Calculated properties

tetragonal YNb2Co2 (#139) was studied in r²SCAN, where its heat of formation equals -0.01 eV atom⁻¹. Within HSE, triclinic Tl2NiAs2O6 (#2) is found to have a largest sphere-integrated Ni moment magnitude of 1.68 Bohr magnetons. SrCaMnO4 (I4mm) was studied in r2SCAN+U, where its pressure derivative of the band gap equals 31.4 meV/GPa, its calculated bandgap volume deformation potential αV equals -4.60 eV, its calculated direct-gap volume deformation potential aV equals -4.60 eV, its logarithmic volume derivative of the magnetic moment equals 0.40 and its inverse volume compressibility equals 146 GPa. Within r²SCAN, tetragonal ordered ZrNiCuIn0.5Al0.5 (#115) is found to have a shortest Ni–Al bond length of 2.64 angstrom, a shortest Zr–Cu bond length of 2.64 angstrom, a shortest Zr–Ni bond length of 2.64 angstrom and a shortest Cu–In bond length of 2.76 angstrom.